PBEsol ΔSCF on r²SCAN+rVV10 geometries run on pristine ruthenium (0001) substrate, surface Ru atom (bonded to 9 Ru, and to O of the adsorbate; 0.1 Å above the adsorbate-free surface's top heavy atom; one of 3 alike) beside the adsorbed product of the step RuO4 → RuO3* + O*, surface coverage 0.99 nm⁻² (remark: its lab check passed, but had no case like this; the product may have lower forms) finished: Ru 3d5/2 binding energy (referenced to the Fermi level, calibrated to one measured line) = 280.04 eV, Ru 3d5/2 BE shift from the substrate signal = 0.04 eV